According to hybrid DFT (HSE06), Re on Zn's site in wurtzite ZnO (P63mc) (charge +2, spin 3/2, about Cs symmetry, nucleus: Zn with 4 O at 1.92 to 2.09 Å, 3.06 Å from the atom with the most spin, mean of 2 alike) (remark: the isotropic part lacks core polarization) has an isotropic hyperfine coupling constant of ⁶⁷Zn of 7.71 MHz and a ⁶⁷Zn anisotropic hyperfine constant b (A∥ = a + 2b) of 0.21 MHz.